When interstitial bromine diffusion in Y<sub>3</sub>Al<sub>5</sub>O<sub>12</sub> (Ia-3d) (garnet, q=+1) is calculated with HSE06, the migration barrier in all three dimensions is 1.05 eV. When interstitial chlorine diffusion in LiTaO<sub>3</sub> (rhombohedral, q=+1) is calculated with RPA+ on HSE06's orbitals (remark: this method missed its lab check), the migration energy for three-dimensional diffusion is 0.99 eV. We ran r2SCAN on a learned potential's paths on Fe migration by the vacancy mechanism in orthorhombic Fe3B (Pnma) (path: the easiest) and found that its migration energy is 0.81 eV. We ran r2SCAN on a learned potential's paths on V<sub>Ge</sub> migration in LaGe (Pnma) (path: the easiest) and found that its migration energy is 0.77 eV.